DFT results

When HfZr2N3 [Immm] (+2% biaxial strain in the (100) plane) is calculated with revTPSS, the density of states within about 0.2 eV of the Fermi level is 0.327 states/eV per atom.
We ran r2SCAN meta-GGA on Pt2AgZn [Pmmm] ((100) biaxial strain, ε = -1%) and found that its density of states within about 0.2 eV of the Fermi level is 0.307 states/eV per atom, its mean Fermi velocity is 8.693 10⁵ m/s, its energy relative to the unstrained cell is 2.292 meV/atom and its mean in-plane stress, positive in tension is -2.471 GPa.
We ran DFT-LDA on beta-Si3N4 [P63/m] (-1% uniaxial strain along [0001]) and found that its energy relative to the unstrained cell is 1.694 meV/atom and its uniaxial stress, positive in tension is -5.293 GPa.
When NiCuAl2 [P4mm] is calculated with r2SCAN meta-GGA, the volume is 12.7 Å³ per atom.
When Mg2PCl [R3m] ((0001) biaxial strain, ε = -1.2%) is calculated with MACE-MPA-0 (machine-learned potential) (remark: without LO-TO splitting), the top optical phonon is 394 cm⁻¹.
We ran DFT (PBE) on BaSrMo2O6 [P4/mmm] (-3.6% biaxial strain in the (001) plane) (remark: doubtful) and found that its energy relative to the unstrained cell is 47.87 meV/atom.
When BiSb3S6 [R3m] is calculated with DFT-LDA, the volume is 23.3 Å³ per atom.
When TaWMo2Se8 [Pmm2] (-2.4% biaxial strain in the (010) plane) is calculated with GFN1-xTB (tight binding), the density of states within about 0.4 eV of the Fermi level is 0.325 states/eV per atom, the energy relative to the unstrained cell is 12.73 meV/atom and the mean in-plane stress, positive in tension is -4.541 GPa.
When Ge4N4OS [Cm] ((001) biaxial strain, ε = -3%) is calculated with DFT-LDA, the energy relative to the unstrained cell is 16.58 meV/atom and the mean in-plane stress, positive in tension is -6.033 GPa.
When Ni2AsSb [P-6m2] is calculated with MACE-MPA-0 (machine-learned potential), the volume is 16.2 Å³ per atom.
When ScMnBO4 [Pmc21] is calculated with PBE+U, the net moment is 0.00 μB per atom.
We ran DFT (PBE) on LiFeF4 [Cmmm] (remark: not the ground state) and found that its shear modulus (Hill average) is 29.61 GPa, its Young's modulus (Hill average) is 74.85 GPa, its largest spin moment on one atom is 4.165 μB, its Poisson's ratio (Hill average) is 0.264, its longitudinal speed of sound in a polycrystal is 5.242 km/s and its transverse speed of sound in a polycrystal is 2.968 km/s.